DFT results

[r²SCAN+rVV10] a 5-atom Ru cluster on α-cristobalite SiO2(101) with 4.9 single silanols per nm², lowest form found, unreacted with the surface (remark: this method missed its lab check; may include a change of the surface itself; rests on an intact structure that is metastable against reacting with the surface): island binding energy per atom with respect to well-separated adatoms (> 0 if bound) = 2.58 eV, energy to remove one atom from the cluster as an isolated adatom = 3.59 eV, E_form per atom (vs. bulk metal) = 3.33 eV, per-atom atomization energy of the supported cluster, to free atoms and the bare surface = 3.34 eV, binding energy relative to separate adsorbed clusters of 3 and 2 atoms (positive if bound) = 4.41 eV
[DFT-PBEsol] 3-atom Au nanocluster on the hydroxylated α-Al2O3(0001) surface carrying 15.3 bridging OH per nm², most stable configuration found, no reaction with the surface (remark: the same calculation in r2SCAN+rVV10 missed its lab check): island binding energy per atom with respect to well-separated adatoms (> 0 if bound) = 1.11 eV, energy to remove one atom from the cluster as an isolated adatom = 0.90 eV, E_form per atom (vs. bulk metal) = 1.77 eV, per-atom atomization energy of the supported cluster, to free atoms and the bare surface = 1.96 eV